Calculations on the reaction Si-O-H* + GaMe3 → Si-O-GaMe2* + CH4 (next cycle's ligand exchange; following O-H* + SiCl4 → O-SiCl3* + HCl and then O-SiCl3* + H2O → O-SiCl2(OH)* + HCl and then O-SiCl2(OH)* + H2O → O-SiCl(OH)2* + HCl and then O-SiCl(OH)2* + H2O → O-Si(OH)3* + HCl; the grafted Si is bonded to one O of the surface) on α-cristobalite SiO2(101) with 4.9 single silanols per nm² (1.63 nm² cell) with HSE06-D3(BJ)//r2SCAN+rVV10 (remark: not checked against measurements) yield an adsorption energy before reaction (negative if bound) of -0.84 eV, a reaction energy (from the separated reactants to the separated products) of -1.45 eV, a reaction energy (from the separated reactants to the separated products, at the best site found) of -1.68 eV, a reaction energy (from the separated reactants to the adsorbed products, before desorption) of -1.57 eV and a desorption energy of the gaseous product of 0.12 eV.